{"formula": "trigonal SnZn2F6", "sg": "P-31m", "xc": "DFT (r2SCAN)", "NN Zn–F separation [angstrom]": 2.03, "NN Sn–F separation [angstrom]": 2.42}